{"formula": "indium titanium fluoride (InTiF5)", "sg": "Imm2", "xc": "PET-MAD-S 1.6 (machine-learned potential)", "remark": "without LO-TO splitting", "highest-frequency Γ mode without LO–TO splitting [1/cm]": 595}
{"formula": "intermetallic Ag3Cu7", "sg": "P4/mmm", "xc": "PET-MAD-S 1.6 (machine-learned potential)", "remark": "without LO-TO splitting", "highest-frequency Γ mode without LO–TO splitting [1/cm]": 236}